Simulation summary

| Formula | Symmetry | System | Functional | Remark | Result |
|---|---|---|---|---|---|
| hexagonal La2O3 | P-3m1 | Zr on La's site next to a vacancy of O, charge -2, spin 3/2, on the O site with 4 La at a mean 2.39 Å, about C3v symmetry, nucleus: O with 4 La at 2.34 to 2.49 Å, 5.9 Å from the atom with the most spin | PBEsol on HSE06 geometries | - | isotropic ¹⁷O hyperfine constant A_iso -1.82 MHz; ¹⁷O anisotropic HFCC A_aniso (A∥ = A_iso + 2A_aniso) -0.15 MHz; ¹⁷O nuclear quadrupole coupling e²Qq/h -0.74 MHz; site spin magnetisation (Voronoi-cell integration) 0.006 electrons |
| wurtzite AlN with Hf on 6.25% of the cation sites and compensating vacancies on 2.08% of the cation sites | - | (0001) film at +1% biaxial strain, one quasi-random Al44Hf3N48 cell, uniform polarization reversal through the layered hexagonal structure | DFT (LDA) | the same calculation in r2SCAN+rVV10 missed its lab check; real films switch at far lower fields | E_c (intrinsic, max. path slope, forward) 23.5 MV/cm; theoretical intrinsic coercivity from the steepest slope of the polarization-reversal path, backward 23.5 MV/cm |
| a-WO₃ | - | reaction W-O + HCl → W-Cl + H-O of one molecule with one W-O bond, scission of a representative 1.93 Å bond, with 6 O around the attacked tungsten and 2 W subtending 109° at the leaving oxygen | PBE0-D3(BJ) on r²SCAN+rVV10 geometries | the same calculation in r2SCAN+rVV10 missed its lab check on reaction energies; a learned potential made the glass; its cells are open ones, with large voids; the search is unsure in glasses with a metal; the attacked bond doesn't fully break | energy of reaction from the separated gas molecule and glass, negative when energetically favored 0.15 eV |
| hydroxylated monoclinic HfO2(-111), with 2.3 terminal OH and 2.3 bridging OH per nm² | - | C atom (in C6H14O3V; bonded to H, O and 2 C; one of 2 alike) of the adsorbed product of the step O-H* + VO(OiPr)3 → O-VO(OiPr)2* + iPrOH, coverage 0.76 per nm² | PBEsol ΔSCF on r²SCAN+rVV10 geometries | not checked against measurements; the product may have lower forms | core-level C 1s binding-energy shift (relative to C bonded to H, O and 2 C in gaseous VO(OiPr)3) -0.79 eV |
| the reaction Al(N(CH3)2)2Br* → Al(N(CH3)2)2* + Br* on Al-terminated D023-ZrAl3(110) | - | - | rev-vdW-DF2 | this method puts whole depositions too far uphill | reaction energy E_rxn, non-interacting separate adsorbates 0.01 eV |
| monoclinic ZrO2 | P21/c | Ni on Zr's site, net spin 2 μB at charge +2 and 1 μB at charge +1, in a metastable form at charge +2 | HISS | the same atoms are lower as another defect; the host itself traps this carrier about as well; this method missed its lab check | (+2/+1) CTL above the VBM 0.78 eV; (+2/+1) CTL below the CBM 5.36 eV |
| gas-phase dissociative ionization e⁻ + SeMe(NiPr2) → SeMe + NiPr2⁺ (rearranged) + 2 e⁻ | - | - | CCSD(T)//ωB97X-D3(BJ) | not checked against measurements | thermodynamic energy threshold E_thr at 0 K 6.69 eV |
| gaseous GeMe3(CF3) | - | name: trimethyl(trifluoromethyl)germane | binary-encounter-Bethe (BEB) theory on G0W0 levels//ωB97X-D3(BJ) | not checked against measurements | E(σ_max) for electron-impact ionization 85 eV |